{"formula": "Ni₂GaAs", "sg": "P2₁/c", "xc": "r2SCAN", "calculated E_gap [eV]": 0.00}
{"formula": "Ca₂AsI", "sg": "R-3m", "xc": "HSE06", "calculated E_gap [eV]": 2.18}
{"formula": "Cu₂ZnSnTe₂Se₂", "sg": "Fmm2", "xc": "HSE06", "calculated E_gap [eV]": 0.26}
{"formula": "Ag2HgSnSe2S2", "sg": "C2", "xc": "HSE06", "calculated E_gap [eV]": 0.75}